First-principles data

We ran HISS on CsRbCaBrI3 (Imm2) and found that its theoretical band gap E$_{g}$ is 5.2 eV.

When orthorhombic PtNiCo$_{2}$La$_{2}$As$_{4}$ (C222) is calculated with HSE06, the density of states within about 0.4 eV of the Fermi energy is 0.314 states/eV per atom, the electron spin polarization in an energy window around E$_{F}$ is -5.41 % and the maximum local spin moment is 1.883 μB.

We ran r2SCAN on CuScTe2 (I-42d) and found that its volume is 30 Å^3/atom.

We ran HSE06 on GaAl2As3 (I-4m2) (at 2 GPa) and found that its theoretical minimum direct band gap is 2.204 eV.

When trigonal HfZrSnTe₆ (P3m1) is calculated with r2SCAN+rVV10 (remark: without LO-TO splitting), the highest Γ-point phonon frequency is 216 cm^-1.

We ran optB86b-vdW on rhombohedral Sn$_{4}$Cu$_{2}$In (R$\bar{3}$m) (-2% biaxial strain in the (11-20) plane) and found that its density of states within about 0.2 eV of the Fermi energy is 0.388 states/eV per atom.

We ran revTPSS on tetragonal Al$_{2}$GaN$_{2}$As (I$\bar{4}$m2) (remark: doubtful: it includes the strain energy of another functional's geometry) and found that its formation enthalpy is -0.5 eV/atom.

When BaCaAs2 (P-6m2) (+2% uniaxial strain along [1-100], other dimensions held) is calculated with r2SCAN, the theoretical minimum direct band gap is 0.752 eV.

When trigonal AlNaS$_{2}$ (P$\bar{3}$m1) is calculated with PBEsol, the elastic stiffness constant C$_{33}$ is 117.3 GPa, the elastic stiffness constant C$_{44}$ is 28.84 GPa, the Voigt-Reuss-Hill Poisson ratio ν$_{VRH}$ is 0.242, the longitudinal sound velocity v$_{l}$ (polycrystalline) is 6.606 km/s, the S-wave velocity of the polycrystalline material is 3.856 km/s and the Debye temperature derived from elastic moduli is 487.3 K.

When hexagonal InV$_{4}$GeN$_{2}$ (P$\bar{6}$m2) is calculated with optB86b-vdW, the formation enthalpy is -0.8 eV/atom.

We ran PBEsol on orthorhombic B$_{4}$P$_{3}$Sb (Amm2) and found that its volume is 13 Å^3/atom.

When tetragonal ordered In$_{0.8}$Al$_{0.2}$Sb (I$\bar{4}$) is calculated with LDA, the formation enthalpy is -0.1 eV/atom.

We ran SCAN+rVV10 on trigonal CdBaO$_{2}$ (P3$_{1}$21) and found that its m$_{e}$* is 0.42 m_0.

When orthorhombic Ta$_{2}$ZrGe$_{2}$Si$_{4}$ (C222) is calculated with AM05 (remark: doubtful: it includes the strain energy of another functional's geometry), the formation enthalpy is -0.6 eV/atom.

We ran Stillinger-Weber (force field) on Zn4SSe3 (Cm) (-0.5% biaxial strain in the (001) plane) and found that its volume is 22 Å^3/atom.

We ran HSE06 on tetragonal Sn$_{2}$AuZr (P4/mmm) (on the lattice of ZrAuGe2) (remark: doubtful) and found that its average Fermi velocity is 7.228 10⁵ m/s.

Measurements on Mo2N (phase not stated) find a formation enthalpy of -19.5 kcal/mol, or -0.2819 eV/atom (298 K). When orthorhombic Mo$_{2}$N (Pmmn) is calculated with LDA, the formation enthalpy is -0.6 eV/atom.

We ran SevenNet-l3i5 (machine-learned potential) on monoclinic Sc$_{3}$Se$_{2}$P$_{2}$ (C2/m) and found that its formation enthalpy is -1.4 eV/atom.

We ran r2SCAN on orthorhombic RhV (Cmmm) (remark: doubtful: the cell may not be fully relaxed; without LO-TO splitting) and found that its highest Γ-point phonon frequency is 327 cm^-1.

When tetragonal PdZr$_{8}$ (I4/mmm) is calculated with HSE06, the volume is 22 Å^3/atom.

When cubic PbGaFe (F$\bar{4}$3m) is calculated with rSCAN (remark: not the ground state), the density of states within about 0.2 eV of the Fermi energy is 0.605 states/eV per atom, the average Fermi velocity is 6.599 10⁵ m/s, the electron spin polarization in an energy window around E$_{F}$ is -39.54 % and the maximum local spin moment is 2.445 μB.

When tetragonal NiRh$_{4}$ (I4/m) (at 5 GPa) is calculated with PBEsol (remark: without LO-TO splitting), the highest Γ-point phonon frequency is 249 cm^-1.

When In4SbPBi2 (I-4) (+3% biaxial strain in the (001) plane, other dimensions held) is calculated with MACE-MPA-0 (machine-learned potential), the minimum optical phonon frequency ω$_{min}$ at the Γ point (imaginary modes negative) is 37.58 cm^-1.

We ran HSE06 on Mg2Zn3CdS2Se4 (P1) (-4.5% biaxial strain in the (100) plane, other dimensions held) and found that its minimum optical phonon frequency ω$_{min}$ at the Γ point (imaginary modes negative) is 43.04 cm^-1.